DFT results

1. amorphous In-Zn mixed oxide with a molar In-to-Zn ratio of 2:1, O atom (bonded to 2 In and 1 Zn at 2.03 to 2.13 Å), defect-free quenched configuration #8: HSE06 on r²SCAN geometries (remark: such values missed their lab check; a learned potential made the glass) ¹⁷O quadrupole coupling C_Q (eQV_zz/h) -4.83 MHz
2. amorphous In-Zn oxide (In:Zn = 1:2), O atom (bonded to 4 Zn; 3.46 Å from the defect) at interstitial H (charge -1; as a hydroxyl; nearest metals Zn at 2.5 Å, Zn at 2.6 Å, Zn at 2.6 Å, In at 2.7 Å and In at 2.7 Å): r²SCAN (remark: such values missed their lab check; a learned potential made the glass; it may ionize in a larger cell; metals trap two of the electrons, and in HSE06 such forms are almost never as stable as charge +1; includes a lasting rearrangement of the glass) ¹⁷O quadrupole coupling C_Q (eQV_zz/h) 3.21 MHz, asymmetry parameter η of the electric field gradient tensor 0.76
3. amorphous Ga-Zn mixed oxide with a molar Ga-to-Zn ratio of 1:1, O atom (bonded to 2 Ga and 1 Zn; 3.81 Å from the defect) at interstitial H (charge -1; as a hydroxyl; nearest metals Zn at 2.4 Å, Zn at 2.5 Å, Ga at 2.6 Å, Ga at 2.7 Å and Zn at 2.7 Å): LAK on r²SCAN geometries (remark: such values missed their lab check; a learned potential made the glass; metals trap two of the electrons; includes a lasting rearrangement of the glass) ¹⁷O quadrupole coupling C_Q (eQV_zz/h) 4.95 MHz
4. amorphous In-Ga mixed oxide with a molar In-to-Ga ratio of 1:2, O atom (bonded to 2 In and 1 Ga; 3.76 Å from the defect) at interstitial H (charge -1; as H on metal; nearest metals Ga at 1.8 Å, In at 2.1 Å, In at 2.4 Å, In at 3.3 Å and Ga at 3.5 Å): HSE06 on r²SCAN geometries (remark: such values missed their lab check; a learned potential made the glass; usually not the lowest form at this charge; includes a lasting rearrangement of the glass) ¹⁷O quadrupole coupling C_Q (eQV_zz/h) 5.39 MHz
5. amorphous In-Ga mixed oxide with a molar In-to-Ga ratio of 3:1, O atom (bonded to 2 In and 1 Ga at 1.85 to 2.24 Å), defect-free quenched configuration #5: HSE06 on r²SCAN geometries (remark: such values missed their lab check; a learned potential made the glass) ¹⁷O quadrupole coupling C_Q (eQV_zz/h) 5.13 MHz
6. amorphous In-Zn oxide (In:Zn = 5:1), O atom (bonded to 3 In; 3.62 Å from the defect) at two interstitial H from a split H2 (charge 0; as one H on metal and a hydroxyl; the metals nearest to either H are In at 1.8 Å, Zn at 2.3 Å, Zn at 2.4 Å, In at 2.8 Å and In at 2.8 Å): r²SCAN (remark: such values missed their lab check; a learned potential made the glass) ¹⁷O quadrupole coupling C_Q (eQV_zz/h) -3.51 MHz, asymmetry parameter η of the electric field gradient tensor 0.89
7. non-crystalline In–Ga–Zn oxide with [In]:[Ga]:[Zn] = 3:2:1, O atom (bonded to 2 In and 1 Ga; 3.76 Å from the defect) at interstitial H (charge +1; as a hydroxyl; nearest metals Zn at 2.3 Å, In at 2.4 Å, In at 2.6 Å, In at 2.7 Å and In at 3.5 Å): HSE06 on r²SCAN geometries (remark: such values missed their lab check; a learned potential made the glass) ¹⁷O quadrupole coupling C_Q (eQV_zz/h) 5.53 MHz
8. amorphous In-Ga mixed oxide with a molar In-to-Ga ratio of 2:1, O atom (bonded to 3 In and 1 Ga at 2.07 to 2.26 Å), defect-free quenched configuration #5: r²SCAN (remark: such values missed their lab check; a learned potential made the glass) ¹⁷O quadrupole coupling C_Q (eQV_zz/h) 2.73 MHz, asymmetry parameter η of the electric field gradient tensor 0.65
9. amorphous In-Ga-Zn oxide (In:Ga:Zn = 2:3:1), O atom (bonded to 3 In and 1 Ga at 1.90 to 2.25 Å), defect-free, quenched sample 8: HSE06 on r²SCAN geometries (remark: such values missed their lab check; a learned potential made the glass) ¹⁷O quadrupole coupling C_Q (eQV_zz/h) 2.59 MHz
10. amorphous In-Zn mixed oxide with a molar In-to-Zn ratio of 1:3, O atom (bonded to 2 In and 2 Zn at 2.01 to 2.28 Å), defect-free quenched configuration #5: HSE06 on r²SCAN geometries (remark: such values missed their lab check; a learned potential made the glass) ¹⁷O quadrupole coupling C_Q (eQV_zz/h) -1.54 MHz
11. amorphous In-Ga mixed oxide with a molar In-to-Ga ratio of 1:1, O atom (bonded to 1 In and 2 Ga; 3.78 Å from the defect) at interstitial H (charge -1; as H on metal; nearest metals In at 1.8 Å, In at 2.1 Å, Ga at 2.7 Å, In at 3.2 Å and Ga at 3.4 Å): LAK on r²SCAN geometries (remark: such values missed their lab check; a learned potential made the glass; usually not the lowest form at this charge; includes a lasting rearrangement of the glass) ¹⁷O quadrupole coupling C_Q (eQV_zz/h) 5.06 MHz
12. amorphous In-Ga-Zn oxide (In:Ga:Zn = 1:2:1), O atom (bonded to 1 In, 2 Ga and 1 Zn at 1.92 to 2.18 Å), defect-free, quenched sample 8: r²SCAN (remark: such values missed their lab check; a learned potential made the glass) ¹⁷O quadrupole coupling C_Q (eQV_zz/h) -1.25 MHz, asymmetry parameter η of the electric field gradient tensor 0.27
13. non-crystalline In–Ga–Zn oxide with [In]:[Ga]:[Zn] = 1:4:1, O atom (bonded to 2 In and 1 Ga; to 2 In, 1 Ga and 1 Zn without the defect; 2.51 Å from the defect) at an O vacancy (charge +2; the missing O was bonded to 1 In and 3 Ga; nearest metals Ga at 2.1 Å, Ga at 2.2 Å, Ga at 2.3 Å, In at 2.5 Å and Ga at 3.1 Å): LAK on r²SCAN geometries (remark: such values missed their lab check; a learned potential made the glass; includes a lasting rearrangement of the glass) ¹⁷O quadrupole coupling C_Q (eQV_zz/h) 6.12 MHz
14. amorphous InGaZnO4 (cooled at 3 K/ps), O atom (bonded to 1 In and 2 Ga at 1.86 to 2.16 Å), defect-free, quenched sample 6: r²SCAN (remark: such values missed their lab check; a learned potential made the glass) ¹⁷O quadrupole coupling C_Q (eQV_zz/h) 5.62 MHz, asymmetry parameter η of the electric field gradient tensor 0.19
15. amorphous In-Ga mixed oxide with a molar In-to-Ga ratio of 1:5, O atom (bonded to 1 In and 2 Ga at 1.81 to 2.25 Å), defect-free quenched configuration #8: r²SCAN (remark: such values missed their lab check; a learned potential made the glass) ¹⁷O quadrupole coupling C_Q (eQV_zz/h) 5.33 MHz, asymmetry parameter η of the electric field gradient tensor 0.52
16. amorphous Ga-Zn mixed oxide with a molar Ga-to-Zn ratio of 5:1, O atom (bonded to 2 Ga and 1 Zn; 3.01 Å from the defect) at an O vacancy (charge 0; the missing O was bonded to 3 Ga; nearest metals Ga at 1.5 Å, Ga at 1.6 Å, Ga at 2.1 Å, Ga at 3.6 Å and Ga at 3.7 Å): r²SCAN (remark: such values missed their lab check; a learned potential made the glass) ¹⁷O quadrupole coupling C_Q (eQV_zz/h) 5.60 MHz, asymmetry parameter η of the electric field gradient tensor 0.08
17. amorphous In-Ga-Zn oxide (In:Ga:Zn = 5:1:6), O atom (bonded to 2 In and 2 Zn; to 2 In and 1 Zn without the defect; 3.29 Å from the defect) at an O vacancy with one H 2.5 Å away (charge -1; as H on metal; the missing O was bonded to 3 In; the metals nearest to the vacant site are In at 1.9 Å, In at 2.2 Å, In at 2.4 Å, In at 2.5 Å and Ga at 3.6 Å): LAK on r²SCAN geometries (remark: such values missed their lab check; a learned potential made the glass; it may ionize in a larger cell; metals trap two of the electrons, and in HSE06 such forms are almost never as stable as charge +1; includes a lasting rearrangement of the glass) ¹⁷O quadrupole coupling C_Q (eQV_zz/h) 3.50 MHz
18. amorphous Ga-Zn mixed oxide with a molar Ga-to-Zn ratio of 1:2, O atom (bonded to 4 Zn; to 5 Zn without the defect; 3.67 Å from the defect) at interstitial H (charge +1; as a hydroxyl; nearest metals Zn at 2.5 Å, Zn at 2.5 Å, Zn at 2.5 Å, Zn at 2.8 Å and Zn at 2.8 Å): LAK on r²SCAN geometries (remark: such values missed their lab check; a learned potential made the glass) ¹⁷O quadrupole coupling C_Q (eQV_zz/h) 2.52 MHz
19. non-crystalline In–Ga–Zn oxide with [In]:[Ga]:[Zn] = 2:1:3, O atom (bonded to 2 In and 2 Zn; 2.97 Å from the defect) at an O vacancy (charge 0; the missing O was bonded to 1 In, 1 Ga and 1 Zn; nearest metals Ga at 1.7 Å, Zn at 1.7 Å, In at 2.2 Å, In at 3.0 Å and Zn at 3.3 Å): HSE06 on r²SCAN geometries (remark: such values missed their lab check; a learned potential made the glass) ¹⁷O quadrupole coupling C_Q (eQV_zz/h) 3.07 MHz
20. amorphous In-Ga-Zn oxide (In:Ga:Zn = 1:3:6), O atom (bonded to 1 Ga and 2 Zn; 3.99 Å from the defect) at an O vacancy holding two H (charge 0; as two H on metals; the missing O was bonded to 1 Ga and 3 Zn; nearest metals Ga at 1.6 Å, Zn at 2.1 Å, Zn at 2.2 Å, Zn at 2.7 Å and Zn at 3.4 Å): HSE06 on r²SCAN geometries (remark: such values missed their lab check; a learned potential made the glass) ¹⁷O quadrupole coupling C_Q (eQV_zz/h) 5.92 MHz
21. amorphous In-Zn oxide (In:Zn = 1:5), O atom (bonded to 2 In and 2 Zn at 1.90 to 2.18 Å), defect-free, quenched sample 5: r²SCAN (remark: such values missed their lab check; a learned potential made the glass) ¹⁷O quadrupole coupling C_Q (eQV_zz/h) -2.56 MHz, asymmetry parameter η of the electric field gradient tensor 0.45
22. amorphous Ga-Zn mixed oxide with a molar Ga-to-Zn ratio of 2:1, O atom (bonded to 3 Ga at 1.86 to 1.88 Å) (the highest in coupling of 3 such), defect-free quenched configuration #8: r²SCAN (remark: such values missed their lab check; a learned potential made the glass) ¹⁷O quadrupole coupling C_Q (eQV_zz/h) 5.96 MHz, asymmetry parameter η of the electric field gradient tensor 0.20
23. amorphous In-Ga-Zn oxide (In:Ga:Zn = 2:1:2), O atom (bonded to 1 In, 1 Ga and 2 Zn; 3.02 Å from the defect) at an O vacancy (charge 0; the missing O was bonded to 2 In and 1 Ga; nearest metals In at 1.5 Å, In at 2.0 Å, Ga at 2.1 Å, Ga at 3.2 Å and Zn at 3.4 Å): HSE06 on r²SCAN geometries (remark: such values missed their lab check; a learned potential made the glass) ¹⁷O quadrupole coupling C_Q (eQV_zz/h) 1.77 MHz
24. amorphous In-Ga-Zn oxide (In:Ga:Zn = 4:1:1), O atom (bonded to 2 In, 1 Ga and 1 Zn at 1.86 to 2.19 Å), defect-free, quenched sample 7: HSE06 on r²SCAN geometries (remark: such values missed their lab check; a learned potential made the glass) ¹⁷O quadrupole coupling C_Q (eQV_zz/h) 2.92 MHz
25. amorphous In-Ga-Zn oxide (In:Ga:Zn = 3:1:1), O atom (bonded to 1 In and 2 Ga; 2.60 Å from the defect) at an O vacancy with one H 2.8 Å away (charge -1; as H on metal; the missing O was bonded to 3 In and 1 Ga; the metals nearest to the vacant site are Ga at 1.4 Å, In at 2.0 Å, In at 2.5 Å, In at 3.6 Å and Ga at 3.9 Å): HSE06 on r²SCAN geometries (remark: such values missed their lab check; a learned potential made the glass; metals trap two of the electrons, and in HSE06 such forms are almost never as stable as charge +1) ¹⁷O quadrupole coupling C_Q (eQV_zz/h) 6.41 MHz
26. amorphous Ga2O3, O atom (bonded to 3 Ga; 2.87 Å from the defect) at an O vacancy holding two H (charge 0; as two H on metals; the missing O was bonded to 3 Ga; nearest metals Ga at 1.7 Å, Ga at 2.1 Å, Ga at 2.9 Å, Ga at 3.2 Å and Ga at 3.5 Å): HSE06 on r²SCAN geometries (remark: such values missed their lab check; a learned potential made the glass) ¹⁷O quadrupole coupling C_Q (eQV_zz/h) 6.52 MHz
27. non-crystalline In–Ga–Zn oxide with [In]:[Ga]:[Zn] = 1:3:2, O atom (bonded to 1 In and 2 Ga; to 1 In, 2 Ga and 1 Zn without the defect; 2.57 Å from the defect) at an O vacancy (charge 0; the missing O was bonded to 2 Ga and 2 Zn; nearest metals Zn at 1.5 Å, Ga at 1.5 Å, Zn at 2.3 Å, Ga at 2.3 Å and Ga at 3.5 Å): LAK on r²SCAN geometries (remark: such values missed their lab check; a learned potential made the glass; the sign means little, as η is near 1) ¹⁷O quadrupole coupling C_Q (eQV_zz/h) -4.20 MHz
28. non-crystalline In–Ga–Zn oxide with [In]:[Ga]:[Zn] = 2:1:1, O atom (bonded to 2 In and 1 Ga at 1.81 to 2.17 Å), defect-free quenched configuration #8: HSE06 on r²SCAN geometries (remark: such values missed their lab check; a learned potential made the glass) ¹⁷O quadrupole coupling C_Q (eQV_zz/h) 4.91 MHz
29. non-crystalline In–Ga–Zn oxide with [In]:[Ga]:[Zn] = 1:1:2, O atom (bonded to 1 In and 3 Zn at 1.97 to 2.25 Å), defect-free quenched configuration #8: HSE06 on r²SCAN geometries (remark: such values missed their lab check; a learned potential made the glass) ¹⁷O quadrupole coupling C_Q (eQV_zz/h) 3.32 MHz
30. amorphous Ga-Zn mixed oxide with a molar Ga-to-Zn ratio of 1:5, O atom (bonded to 2 Ga and 1 Zn; 3.59 Å from the defect) at interstitial H (charge +1; as a hydroxyl; nearest metals Ga at 2.4 Å, Zn at 2.4 Å, Zn at 2.5 Å, Ga at 2.6 Å and Zn at 2.7 Å): r²SCAN (remark: such values missed their lab check; a learned potential made the glass) ¹⁷O quadrupole coupling C_Q (eQV_zz/h) 5.14 MHz, asymmetry parameter η of the electric field gradient tensor 0.63
31. non-crystalline In–Ga–Zn oxide with [In]:[Ga]:[Zn] = 5:1:3, O atom (bonded to 1 In, 1 Ga and 2 Zn at 1.93 to 2.27 Å), defect-free quenched configuration #5: HSE06 on r²SCAN geometries (remark: such values missed their lab check; a learned potential made the glass) ¹⁷O quadrupole coupling C_Q (eQV_zz/h) 2.25 MHz